First-principles data

Crystal; Symmetry; System; Functional; Remark; Result
hydrogenated amorphous silicon carbide (SiC:H) with 42% H (modelled as Si40C44H60); -; reaction Si-CH3 + CH3OH → Si-OCH3 + CH4 of one molecule with one Si-CH3 bond, at one 1.86 Å bond picked as typical, with the attacked Si bonded to 4 C, and the leaving C to 3 H and 1 Si at angles of 107°, 113° and 114° to the bond, with the molecule beside it, before it reacts; r²SCAN+rVV10; the glass is a bond-switching model; "leaving-group distance d(Si–C_lg) at the attacked Si 1.87 Å; r(Si_attacked–O_molecule) 5.24 Å; O(molecule)–H(transferred) distance 0.97 Å; d(C_leaving–H_transferred) 5.37 Å"
polar orthorhombic (Pca21) ZrO2 with Eu on 6.25% of the cation sites and compensating vacancies on 1.56% of the O sites; -; unstressed, one Zr30Eu2O63 SQS, +P to −P along the lowest unconstrained path located, 32 f.u. switched; r²SCAN+rVV10; not checked against measurements; energy barrier to polarisation reversal, ΔE_b 14.8 meV per formula unit
CaO; Fm-3m; (111)[11-2] shear loading, all other σ_ij = 0; r²SCAN; past the first instability in r2SCAN; "τ_true(γ = 42%) 22.3 GPa; τ_true(γ = 45.5%) 22.1 GPa; τ_true(γ = 49%) 21.8 GPa; τ_true(γ = 52.5%) 21.3 GPa"
alpha-quartz SiO2; -; S–F complex (S_O–F_i), charge 0, spin 1/2, about C1 symmetry, nucleus: O with 2 Si at 1.60 to 1.61 Å, 2.65 Å from the atom with the most spin; r²SCAN on HSE06 geometries; -; "¹⁷O C_Q -5.23 MHz; spin density integrated over the atom's Voronoi cell 0.071 electrons"
the reaction TaF5* → TaF4* + F* on Si-terminated TaSi2(10-12) precovered with 3.9 N(CH3)2 per nm²; -; 1.53 nm² cell; harmonic transition-state theory on optB88-vdW//rev-vdW-DF2; "the same calculation in rev-vdW-DF2 missed its lab check on clean surfaces' barriers; the layer rearranges into a higher form than its reference, and a lower one may exist; may be too fast, as any rise to the separated fragments isn't counted"; "log10 of the forward rate constant in s⁻¹ at 200 °C -1.8; log10 of the forward rate constant in s⁻¹ at 300 °C 0.3; log10 of the forward rate constant in s⁻¹ at 400 °C 1.8; log10 of the reactive sticking probability at 300 °C, assuming no blocking by the layer -12.1"
Si(Hf) substitutional point defect at the 180° domain wall with (010) wall plane in FE orthorhombic Pca2_1 HfO2; -; with the tetragonal pattern reversed and the polar layers in register, which is locally Pbca, at -2% biaxial strain across the polar axis, charge 0, defect at (0, 0, 0) of the non-polar parent's cell, one defect per 52 Å² of wall, wall moving with oxygen crossing the cation plane; HSE06 on r²SCAN+rVV10 geometries; not checked against measurements; total barrier to moving the same area of domain wall with no defect present 0.831 eV
Mo segregant at the Ta-terminated Ir(111)/WC-type TaN(0001) coincidence interface; -; most open Ir site substituted (one solute per 1.02 nm²), 16:13 commensurate cells, misorientation 13.9°, TaN strains 2.7% and 2.7%; r²SCAN; "not checked against measurements; an idealized interface, with no sites tried inside the TaN"; ΔE_seg (bulk Ir substitutional reference, negative = exothermic segregation) 1.04 eV
antipolar o-ZrO2 (Pbca) doped with 6.25 cat.% Al and with H on 3.12% of the anion sites; -; cell and ions relaxed to zero stress, single Zr30Al2O62H2 SQS cell; r²SCAN; not checked against measurements; energy difference from the polar Pca2_1 phase, E − E(Pca2_1) 11.7 meV per formula unit
polar orthorhombic (Pca21) Hf0.75Zr0.25O2 with Y on 12.5% of the cation sites and compensating vacancies on 3.12% of the O sites; -; stress-free, one Hf21Zr7Y4O62 SQS, monodomain, 1 = long axis, 3 = polarization direction with fluorite as the nonpolar reference; r²SCAN; not checked against measurements; "piezoelectric stress coefficient e33 -0.62 C/m²; piezoelectric stress coefficient e31 -0.45 C/m²; piezoelectric stress coefficient e32 -1.04 C/m²; piezoelectric stress coefficient e15 0.12 C/m²; piezoelectric stress coefficient e24 0.66 C/m²"
HBr on zinc-blende ZnS(110) covered by one H2S per top-layer Zn, one third dissociated to SH + H; -; adsorbed as the whole molecule, 0.82 per square nanometre; ωB97M-V//r²SCAN+rVV10; "not checked against measurements; at best metastable, as a reacted form is lower in r2SCAN+rVV10"; binding energy to the surface (negative if bound) -0.32 eV
clean (100) surface of MgO; -; recoil ejection of Mg from the surface, cell 1.41 nm², 0 K, Mg lying 0.04 Å below the highest atom (5 Mg-O bonds to the surface) recoiling with 18.21 eV at 50° from the outward normal, azimuth random and open, single trajectory; r²SCAN molecular dynamics; -; "E_⊥(Mg) at t = 60.93 fs 1.19 eV; E_⊥(Mg) at t = 80.39 fs 0.60 eV; E_⊥(Mg) at t = 106.52 fs 0.33 eV"
gas-phase protolysis YCp3 + HI → YCp2I + CpH; -; -; ωB97X-D3(BJ); -; "ΔS‡(298 K, 1 bar) relative to separated reactants on the singlet surface -144.4 J/(mol K); ΔZPE‡ (singlet, relative to separated reactants) 1.1 kJ mol⁻¹"
Ru; P63/mmc; unsupported 1.17-nm-thick nanosheet with (10-10) faces, made, 10 atomic planes, Ru termination top and bottom with bulk-truncated d_12 = 0.78 Å, ordered Cl adsorption on the top side, coverage 8.7 atoms/nm², 300 K, I ∥ [0001]; RPBE on rescaled r²SCAN geometries; "not checked against measurements; functionals differ widely on its moments; the adsorbed atoms are so close that they probably repel and overlap"; "ballistic electrical conductance per unit transverse length 14.0 G₀/nm; area-specific ballistic conductance G_bal/A 0.915 ×10¹⁵ S/m²; ballistic conductance per area normalized to the bulk value 0.554; conductivity ratio σ/σ_bulk assuming equal, constant relaxation times 0.286; G↑/(G↑ + G↓) in the ballistic limit (↑ = majority spin) 52 %; ballistic conductance ratio G/G_clean (same crystallographic direction) 0.837"
SiClCH2CHCH2 adsorbed on the NiSi (010) facet terminated by nickel and silicon (b axis shortest, c axis longest); -; -; optB88-vdW//rev-vdW-DF2; the same calculation in rev-vdW-DF2 missed its lab check; reaction energy of formation from gaseous CH4, SiH4, HCl and H2 -0.18 eV
reaction [Cr(NH2OH)(H2O)5]³⁺ + NH2OH ⇌ [Cr(NH2OH)2(H2O)4]³⁺ + H2O in aqueous solution; -; ligand, in any protonation state: hydroxylamine; LC-ωPBE-D3(BJ)/SMD//B3LYP-D4 with no outer waters; "the same calculation in ωB97M-V/SMD missed its lab check; the method's mean absolute error on like measurements is 10.4 log units"; log K for binding at 25 °C 7.6
ZrSi2; Cmcm; vacancy-mediated migration of W, Zr-site substitution with a V_Zr partner, c < a < b setting; optB86b-vdW on r²SCAN geometries; not checked against measurements; impurity–vacancy binding energy (positive if attractive) 0.41 eV
aqueous species Co(C3H4N2)(OH)(H2O)4²⁺; -; "octahedral, singlet, ligand bound by 1 ring N, protonated at ring N; ligand, in any protonation state: imidazole"; ωB97M-V/SMD//B3LYP-D4 with no outer waters; -; "Co-N(ring) bond order (Wiberg) 0.48; WBI(Co–OH) 0.61; lowest Co–OH2 Wiberg bond index 0.24; WBI_max(Co–OH₂) 0.33"
hydroxylated wurtzite ZnO(0001), with 5.6 bridging OH per nm²; -; "surface Zn atom (bonded to 3 O, and to O of the adsorbate; 1.4 Å below the adsorbate-free surface's top heavy atom; one of 2 alike) beside intact adsorbed Mo(CO)6, coverage 0.92 per nm²"; PBEsol ΔSCF on r²SCAN+rVV10 geometries; "its lab check passed, but had no case like this; the slab has an unscreened polarization field; the slab's own field lowers the top's lines by roughly 0.2 eV against the substrate's; its calibration, in a metal, may not carry over; a bond of the surface opens"; Zn 2p3/2 BE (vs. E_vac of the adsorbate-free surface, one-point calibration to experiment) 1024.27 eV
initially bare hexagonal La2O3(0001) surface with 2 Br in place of each of 3.3 O per nm²; -; removal of one surface atom as LaBr3(g), simulation cell with a 1.20 nm² cross-section parallel to the surface; r²SCAN+rVV10; "not checked against measurements; a rebuilt layer, which a real surface needn't reach; an upper bound"; ΔE_removal at the most favorable site found, with any ligands drawn from the surface 6.39 eV
SnS-type monolayer Pb2SSe with Pb and S in the upper half and Pb and Se in the lower half; -; uniform switching path, fixed lattice constants; r²SCAN+rVV10; not checked against measurements; ferroelectric switching barrier 1.50 meV per 4-atom cell
Cu6Sn5; C2/c; η′-phase structure, axes b < c < a, β = 98°, in shear on (110) along [1-10], other stresses relaxed; GGA-PBEsol; -; "τ_true(γ = 1.4%) 0.61 GPa; τ_true(γ = 3.5%) 1.54 GPa; τ_true(γ = 7%) 2.93 GPa; τ_true(γ = 10.5%) 4.13 GPa; τ_true(γ = 14%) 5.09 GPa; τ_true(γ = 17.5%) 5.61 GPa"
Al4Sb3As; P-43m; Pb replacing Al, atomically ordered alloy; DD-RSH-CAM; this method missed its lab check; "most positive stable charge state 1 e; lowest charge state that is stable -1 e"
YAG (Y3Al5O12); -; Fe replacing Y; DD-RSH-CAM; this method missed its lab check on levels; "E_ZPL (hole capture, initial charge -1) 4.52 eV; structural relaxation energy after a defect of charge -1 captures a hole 1.37 eV; mean phonon energy ħω for hole capture at q = -1 63 meV; Huang–Rhys factor (lower bound) for hole capture in the -1 charge state 21.6; classical barrier for nonradiative hole capture in charge state -1 1.83 eV; emission peak energy for radiative hole capture in charge state -1 3.16 eV"
Me2Al(OiPr) on bare Cu(100); -; adsorbed as the whole molecule, 0.99 per square nanometre; r²SCAN+rVV10; "this method missed its lab check; counts from the monomer, though the vapour can be largely dimers"; binding energy to the surface (negative if bound) -1.84 eV